First-principles data

the transition state of the gas-phase protolysis Sn(N(CH3)2)4 + N2H4 → Sn(N(CH3)2)3(NH2NH) + HN(CH3)2, singlet path / ωB97X-D3(BJ) / H-N distance (forming bond) 1.25 Å / H-N Mayer bond order (forming bond) 0.50